First-principles data

Within r²SCAN+rVV10, the band of the symmetric Ge-O stretch of OH bonded to Ge (one mode per cell) at the reacting site before the step Ge-O-H* + Hf(NMe2)4 → Ge-O-Hf(NMe2)3* + HNMe2 (earlier: GeCl4 binds at O-H and loses Cl as HCl, then H2O replaces the grafted group's Cl with OH, releasing HCl (three times)) on alpha-cristobalite SiO2 (101) surface carrying 4.9 × 10¹⁴ single silanols/cm² (1.6 nm² supercell) (remark: not checked against measurements; less sure, as it couples to atoms that were held) is found to have an out-of-plane IR intensity per cell of 4.2 km/mol.